compound  space group  system  functional  remark  result
Al2Mo3Nb3  R32, No. 155  in the unit cell of W3Mo3Al2  hybrid DFT (HSE06)  -  density of states N(E) averaged over approximately E_F ± 0.2 eV 0.676 states/eV per atom
C4Nb2SiTi  P3m1, No. 156  shear strain of +4.5% between the [1-100] and [0001] directions  DFT-PBEsol  -  density of states N(E) averaged over approximately E_F ± 0.2 eV 0.401 states/eV per atom; strain energy E_s 4.895 meV per atom; τ_shear 2.915 GPa
AgCuScY  F-43m, No. 216  -  LDA (VWN)  -  density of states N(E) averaged over approximately E_F ± 0.2 eV 0.700 states/eV per atom; mean carrier speed at the Fermi energy 4.330 10⁵ m/s
CrMnNb2  Fm-3m, No. 225  under uniaxial strain of +2% in the [001] direction  hybrid DFT (HSE06)  -  density of states N(E) averaged over approximately E_F ± 0.2 eV 0.697 states/eV per atom; mean carrier speed at the Fermi energy 4.826 10⁵ m/s; strain energy E_s 6.274 meV per atom; tension-positive uniaxial stress 7.328 GPa
MgPtPdSn  Pmmm  -  DFT (LDA)  -  density of states N(E) averaged over approximately E_F ± 0.2 eV 0.368 states/eV per atom; mean carrier speed at the Fermi energy 8.270 10⁵ m/s
C4PtSi4Sn  P3m1, No. 156  -  hybrid DFT (HSE06)  -  density of states N(E) averaged over approximately E_F ± 0.2 eV 0.136 states/eV per atom
Cu3Au-type Pt3Zr  -  -  hybrid DFT (HSE06)  -  density of states N(E) averaged over approximately E_F ± 0.2 eV 0.087 states/eV per atom
ordered Zr0.75Hf0.25Zn  P4/mmm, No. 123  -  vdW-DF3-opt1  -  density of states N(E) averaged over approximately E_F ± 0.2 eV 0.271 states/eV per atom
La2Rh2Ag  P2/m  -  DFT-PBEsol  doubtful: it relaxed to a cell whose proportions differ from the given one's by over 8%  density of states N(E) averaged over approximately E_F ± 0.2 eV 0.643 states/eV per atom; modulus of rigidity (Hill average) 19.03 GPa; Young's modulus (Voigt–Reuss–Hill average) 52.96 GPa; VRH Poisson's ratio 0.392; longitudinal sound velocity v_l (polycrystalline) 3.520 km/s; shear sound speed (polycrystalline) 1.485 km/s
Cr2MoN4V  P3m1, No. 156  (0001) plane strained biaxially by +2.4%, remaining dimensions unchanged  TM  -  density of states N(E) averaged over approximately E_F ± 0.2 eV 0.575 states/eV per atom; strain energy E_s 23.09 meV per atom; direction-averaged in-plane stress σ_ip (positive for tension) 17.16 GPa
HfS4V  P-6m2, No. 187  in the unit cell of WHfS4  MS-B86bl  -  density of states N(E) averaged over approximately E_F ± 0.2 eV 0.096 states/eV per atom; spin polarisation of the electronic states near the Fermi level 49.30 %; largest on-site spin moment 1.092 μ_B
Cu2GaTi  F-43m, No. 216  -  SOGGA11  -  density of states N(E) averaged over approximately E_F ± 0.2 eV 0.558 states/eV per atom; mean carrier speed at the Fermi energy 3.514 10⁵ m/s
TaMoN2  Pmn21  -  WC  -  density of states N(E) averaged over approximately E_F ± 0.2 eV 0.531 states/eV per atom
InSZr2  R3m, No. 160  -  DFT (r2SCAN)  -  density of states N(E) averaged over approximately E_F ± 0.2 eV 0.508 states/eV per atom; mean carrier speed at the Fermi energy 4.160 10⁵ m/s; isotropically averaged Drude plasma energy 3.562 eV; ħω_p,ab 4.080 eV; ħω_p,c 2.184 eV; directionally averaged resistivity–mean free path product 17.05 10⁻¹⁶ Ω m²
CHfN2V2  I4mm, No. 107  -  DFT-PBEsol  -  density of states N(E) averaged over approximately E_F ± 0.2 eV 0.583 states/eV per atom; modulus of rigidity (Hill average) 169.3 GPa; Young's modulus (Voigt–Reuss–Hill average) 423.8 GPa; C11 560.1 GPa; C12 243.1 GPa; C13 129.6 GPa
GeNi5Si  P4/mmm, No. 123  -  DFT-PBEsol  -  density of states N(E) averaged over approximately E_F ± 0.2 eV 0.254 states/eV per atom; modulus of rigidity (Hill average) 93.14 GPa; Young's modulus (Voigt–Reuss–Hill average) 242.8 GPa; C11 304.2 GPa; C12 143.7 GPa; C13 166.7 GPa
ordered InP0.2As0.2Sb0.6  R3m, No. 160  -  hybrid DFT (HSE06)  -  density of states N(E) averaged over approximately E_F ± 0.2 eV 0.029 states/eV per atom
Au2Hg2MgY  P-3m1, No. 164  in the unit cell of MgYAu2Zn2  WC  -  density of states N(E) averaged over approximately E_F ± 0.2 eV 0.416 states/eV per atom
Pd5Ta  Cmmm, No. 65  (010) in-plane biaxial strain of +1.6%  WC  -  density of states N(E) averaged over approximately E_F ± 0.2 eV 0.535 states/eV per atom
Fe2Mn2Ni  I4mm, No. 107  under uniaxial strain of +1% in the [001] direction  DFT (r2SCAN)  -  density of states N(E) averaged over approximately E_F ± 0.2 eV 0.597 states/eV per atom; spin polarisation of the electronic states near the Fermi level -52.19 %; largest on-site spin moment 3.847 μ_B; strain energy E_s 0.521 meV per atom; tension-positive uniaxial stress 0.919 GPa
NbO2  P42/mnm  on the lattice of TiO2  DFT (r2SCAN)  -  density of states N(E) averaged over approximately E_F ± 0.2 eV 0.589 states/eV per atom
AuCa2Ga  Fm-3m, No. 225  -  SCAN  -  density of states N(E) averaged over approximately E_F ± 0.2 eV 0.479 states/eV per atom; mean carrier speed at the Fermi energy 8.964 10⁵ m/s
V2Fe  Fddd  -  PBEsol+SOC  -  density of states N(E) averaged over approximately E_F ± 0.2 eV 0.899 states/eV per atom
Nb5Fe  Cmmm  -  SCAN  -  density of states N(E) averaged over approximately E_F ± 0.2 eV 0.706 states/eV per atom
Au5Nb  Cmmm, No. 65  -  TM  -  density of states N(E) averaged over approximately E_F ± 0.2 eV 0.862 states/eV per atom
2H-VTe2  P63/mmc  -  rVV10  -  density of states N(E) averaged over approximately E_F ± 0.2 eV 0.332 states/eV per atom; spin polarisation of the electronic states near the Fermi level -41.48 %; largest on-site spin moment 1.011 μ_B
C4Mo2TaW  P3m1, No. 156  -  r²SCAN+SOC  -  density of states N(E) averaged over approximately E_F ± 0.2 eV 0.313 states/eV per atom
Hf2N5TaW2  P3m1, No. 156  in the unit cell of Ti2TaW2N5  DFT (r2SCAN)  -  density of states N(E) averaged over approximately E_F ± 0.2 eV 0.246 states/eV per atom
TaHf3C4  Pm-3m  -  WC  -  density of states N(E) averaged over approximately E_F ± 0.2 eV 0.194 states/eV per atom
AgMgSn2  P4/mmm, No. 123  -  WC  -  density of states N(E) averaged over approximately E_F ± 0.2 eV 0.363 states/eV per atom; mean carrier speed at the Fermi energy 10.25 10⁵ m/s
ordered Al0.5Ga1.5NAs  P3m1, No. 156  pressure: 4 GPa  DFT-PBEsol  -  density of states N(E) averaged over approximately E_F ± 0.2 eV 0.102 states/eV per atom
CuSb  P6_3/mmc, No. 194  -  hybrid DFT (HSE06)  -  density of states N(E) averaged over approximately E_F ± 0.2 eV 0.314 states/eV per atom; mean carrier speed at the Fermi energy 8.875 10⁵ m/s